amorphous In-Ga-O with In:Ga = 3:1, In atom (bonded to 5 O at 2.08 to 2.28 Å), no defects, quench #8
functional: r²SCAN
remark: such values missed their lab check, which had only other elements; a learned potential made the glass
quadrupole coupling C_Q of ¹¹⁵In: -259 MHz
field-gradient asymmetry η: 0.86